Computed values

According to r2SCAN, Ag2SbTe [Amm2] has an electronic DOS at the Fermi energy of 0.34 per eV per atom. According to r²SCAN+rVV10, C22H16O2 [P1] has a C 2p orbital occupancy per atom of 2.8, an occupied C 2p band centre relative to the VBM of -4.27 eV, a H 1s orbital occupancy per atom of 0.7, an occupied H 1s band centre relative to the VBM of -5.21 eV, an O 2p orbital occupancy per atom of 4.4 and an occupied O 2p band centre relative to the VBM of -3.93 eV. At the r2SCAN level, ZrTi4In3 [P4/mmm] shows a principal component of the electric field gradient at the zirconium site of -8.94 ×10²¹ V/m², an asymmetry parameter of the electric field gradient at Zr of 0.00, a Zr quadrupolar coupling constant CQ (absolute value) of 38.0 MHz, a highest pure quadrupole resonance frequency of zirconium of 11.4 MHz, a principal component of the electric field gradient at the titanium site of -1.85 ×10²¹ V/m² and an asymmetry parameter of the electric field gradient at Ti of 0.41. According to r2SCAN, Ta3InC2 [P63/mmc] has a volume of 14.0 Å³/atom. At the r²SCAN + spin-orbit coupling level, Cs2SrHgF6 [Fm-3m] shows a valence-band spin splitting Δv of 0.00 meV, a coefficient α of the SOC-induced valence-band spin splitting of 0.00 eV Å, an energy separation of the spin-split conduction bands of 0.00 meV and a conduction-band spin-splitting coefficient α of 0.00 eV Å. At the r2SCAN level, SrAgAl6 [P4/mmm] shows a modulus of rigidity of 32.4 GPa, a Young modulus of 83.6 GPa, a Poisson's ratio of 0.29, a density ρ of 3.59 g cm⁻³, a bulk modulus under hydrostatic loading of 64.3 GPa and an A^U of 0.98. At the r²SCAN+rVV10 level, RbAgAuCl6 [P1] shows a volume of 28.0 Å³/atom. At the r²SCAN+rVV10 level, C14H14O2S2 [C2/c] shows a dNN(C–H) of 1.08 Å, a shortest C–C distance of 1.37 Å, a dNN(C–O) of 1.37 Å and a dNN(C–S) of 1.75 Å.